Calculated properties

ordered Sn<sub>0.25</sub>Ge<sub>0.75</sub>O<sub>2</sub> (Immm, orthorhombic) by DFT (PBE) => electron effective mass 0.21 m0
MgO<sub>5</sub>Sn<sub>4</sub> (P6<sub>3</sub>mc, hexagonal) by DFT (PBEsol) => electron effective mass 0.62 m0
HfO<sub>8</sub>Sn<sub>3</sub> (Pmmm, orthorhombic), [100], [001] shear strain component = +2.25% by GLLB-SC => electron effective mass 0.31 m0
Y2Sc2InN5 (C2/m) by SCAN => electron effective mass 0.37 m0
KAgI2 (P-3m1) by DFT (PBEsol) => electron effective mass 0.24 m0
GeO<sub>4</sub>Ti (P2<sub>1</sub>/c, monoclinic) by DFT (PBEsol) => electron effective mass 1.12 m0
ordered Sr<sub>0.5</sub>Ca<sub>0.5</sub>HfO<sub>3</sub> (I-42m, tetragonal) by BLYP => electron effective mass 0.83 m0
ordered CuIn<sub>0.5</sub>Al<sub>0.5</sub>Se<sub>2</sub> (P-3m1, trigonal) by r2SCAN meta-GGA => electron effective mass 0.32 m0